{"compound": "As1 Cr1 Mn2 N1", "space_group": "I4̄2m", "method": "HSE06", "calculated energy gap [eV]": 0.00}
{"compound": "Hg2RuF6", "space_group": "C2/m", "method": "HSE06", "calculated energy gap [eV]": 0.00}